Simulation summary

Q: What does DFT-r2SCAN give for 2H-silicon carbide (#186) (wurtzite starting geometry) (remark: doubtful: it includes the strain energy of another functional's geometry)?
A: The energy relative to the R3m phase is 3.44 meV/atom.